Calculated properties

compound  case  theory  remark  result
clean ruthenium (0001) surface  reaction Ru(EtCp)(dmpd) → C14H19Ru* + H* (by C-H scission; Ru(EtCp)(dmpd) = (2,4-dimethylpentadienyl)(ethylcyclopentadienyl)ruthenium) at a full inhibitor layer of acetic acid (bound by AcOH → C2H3O2* + ½ H2; 7.6 per nm²), surface cell area 1.57 nm², p = 10 Pa  transition-state theory on rev-vdW-DF2//r²SCAN+rVV10  not checked against measurements; from a constrained structure, not a true saddle; the final products' energy is unknown; the inhibitors move aside, over an unknown barrier; with estimated vibrations  log10 of the site-normalized net reaction rate in s⁻¹ at 150 °C, with competing channels neglected -41.0; log10 of the site-normalized net reaction rate in s⁻¹ at 250 °C, with competing channels neglected -33.4; log10 of the site-normalized net reaction rate in s⁻¹ at 350 °C, with competing channels neglected -28.2
amorphous HfO2 with 6.7×10¹⁴ OH/cm²  reaction O-H* + HfCp(NMe2)3 → O-Hf(C5H5)(NMe2)2* + HNMe2 (HfCp(NMe2)3 = (cyclopentadienyl)tris(dimethylamido)hafnium) at a full inhibitor layer of butylamine (bound by BuNH2 + OH* → C4H10N* + H2O; 4.2 per nm²), less one molecule per cell,, surface cell area 1.19 nm², p = 10 Pa  transition-state theory on optB88-vdW//r²SCAN+rVV10  not checked against measurements; a surface atom is drawn up, over an unknown barrier; from a constrained structure, not a true saddle; one patch of a glass that a learned potential made; the separated products may be too high; the top may be a constrained point on the way into the layer; with estimated vibrations  log10 of the site-normalized net reaction rate in s⁻¹ at 150 °C, with competing channels neglected -10.6; log10 of the site-normalized net reaction rate in s⁻¹ at 250 °C, with competing channels neglected -10.0; log10 of the site-normalized net reaction rate in s⁻¹ at 350 °C, with competing channels neglected -9.5
amorphous SiO2 with 4.1×10¹⁴ OH/cm²  reaction O-[C6H15Si]* + HfCp(NMe2)3 → O-Hf(C5H5)(NMe2)2* + [C6H15Si]NMe2 (HfCp(NMe2)3 = (cyclopentadienyl)tris(dimethylamido)hafnium) at a full inhibitor layer of butyl(dimethylamino)dimethylsilane (bound by SiMe2(nBu)(NMe2) + H* → SiC6H15* + C2H7N; 2.1 per nm²), surface cell area 1.45 nm², p = 10 Pa  transition-state theory on ωB97M-V//r²SCAN+rVV10  not checked against measurements; a higher saddle may lie on the way; a spectator ligand has slipped on or left its metal; from a constrained structure, not a true saddle; one patch of a glass that a learned potential made; the separated products may be too high; the slab has a lower form; with estimated vibrations  log10 of the site-normalized net reaction rate in s⁻¹ at 150 °C, with competing channels neglected -29.5; log10 of the site-normalized net reaction rate in s⁻¹ at 250 °C, with competing channels neglected -24.7; log10 of the site-normalized net reaction rate in s⁻¹ at 350 °C, with competing channels neglected -21.4
amorphous Si3N4 film surface with NH2 and NH site densities of 4.3 and 4.3 nm⁻², respectively  reaction N-H* + Hf(NMe2)4 → N-Hf(NMe2)3* + HNMe2 (Hf(NMe2)4 = tetrakis(dimethylamido)hafnium) at a full inhibitor layer of butyltrihydroxysilane (bound by Si(nBu)(OH)3 + NH2* → SiC4H11O3* + NH3; 3.4 per nm²), surface cell area 1.16 nm², p = 10 Pa  transition-state theory on HSE06-D3(BJ)//r²SCAN+rVV10  not checked against measurements; from a constrained structure, not a true saddle; its edge-sharing tetrahedra may be unusually reactive; one patch of a glass that a learned potential made; the final products' energy is unknown; the slab has a lower form; with estimated vibrations  log10 of the site-normalized net reaction rate in s⁻¹ at 150 °C, with competing channels neglected -82.9; log10 of the site-normalized net reaction rate in s⁻¹ at 250 °C, with competing channels neglected -68.3; log10 of the site-normalized net reaction rate in s⁻¹ at 350 °C, with competing channels neglected -58.4
clean tungsten (110) surface  reaction SiMe3(NHSiMe3) → hmds* + H* (by N-H scission; SiMe3(NHSiMe3) = hexamethyldisilazane), surface cell area 1.13 nm², p = 10 Pa  transition-state theory on optB88-vdW//r²SCAN+rVV10  r2SCAN+rVV10 missed its lab check on sticking probabilities; assumes that the H is carried off; with estimated vibrations  log10 of the site-normalized net reaction rate in s⁻¹ at 150 °C, with competing channels neglected -1.3; log10 of the site-normalized net reaction rate in s⁻¹ at 250 °C, with competing channels neglected -1.6; log10 of the site-normalized net reaction rate in s⁻¹ at 350 °C, with competing channels neglected -1.8; log10 of the site-normalized net reaction rate in s⁻¹ at 450 °C, with competing channels neglected -2.0
bare Cu(111)  reaction Hf(OtBu)4 → Hf(OtBu)3* + OtBu* (Hf(OtBu)4 = tetrakis(tert-butoxo)hafnium) at a full inhibitor layer of pyridine (bound by pyridine → C5H4N* + ½ H2; 4.7 per nm²), less one molecule per cell,, 1.48 nm² cell, gas at 10 Pa  transition-state theory on rev-vdW-DF2//r²SCAN+rVV10  not checked against measurements; a surface atom is drawn up, over an unknown barrier; from a constrained structure, not a true saddle; the final products' energy is unknown; with estimated vibrations  log10 of the site-normalized net reaction rate in s⁻¹ at 150 °C, with competing channels neglected -38.3; log10 of the site-normalized net reaction rate in s⁻¹ at 250 °C, with competing channels neglected -31.9; log10 of the site-normalized net reaction rate in s⁻¹ at 350 °C, with competing channels neglected -27.4
amorphous Al2O3 with 7.2×10¹⁴ OH/cm²  reaction tBuCOOH → O2CtBu* + H* (by O-H scission; tBuCOOH = pivalic acid), surface cell area 1.11 nm², p = 10 Pa  transition-state theory on HSE06-D3(BJ)//r²SCAN+rVV10  r2SCAN+rVV10 missed its lab check on sticking probabilities; includes a surface proton's move; one patch of a glass that a learned potential made; the product can fall back, so it assumes a further step that takes 1 s; the slab has a lower form; with estimated vibrations  log10 of the site-normalized net reaction rate in s⁻¹ at 150 °C, with competing channels neglected 0.3; log10 of the site-normalized net reaction rate in s⁻¹ at 250 °C, with competing channels neglected 0.1; log10 of the site-normalized net reaction rate in s⁻¹ at 350 °C, with competing channels neglected -1.7; log10 of the site-normalized net reaction rate in s⁻¹ at 450 °C, with competing channels neglected -3.4